{"compound": "ordered Ga0.75Al0.25N", "space_group": "Pm, No. 6", "method": "r2SCAN", "energy separation between the two highest valence bands [eV]": 0.01}